With r2SCAN+D4, we obtain for BaMgO2 [P4/nmm] a V/N of 15.0 Å³/atom. With PET-MAD-S 1.6 (machine-learned potential), we obtain for a neutral Tl vacancy in CaTl3 [Pm-3m] (32-atom cell, Ca-rich) a ΔE_f of 0.34 eV.